{"formula": "lead adatom on platinum (111)", "xc": "r²SCAN+rVV10", "remark": "the program warned about an electronic state", "nearest-neighbor Pt distance at the lowest-energy site [Å]": 2.74, "vertical adatom height in the most favourable adsorption site, referenced to the clean surface's outermost atom [Å]": 2.24, "net Bader charge at the lowest-energy adsorption site [e]": 0.78, "adatom spin moment magnitude (Hirshfeld) at the preferred adsorption site [Bohr magnetons]": 0.00, "energy cost of moving from the fcc to the hcp hollow [eV]": -0.001}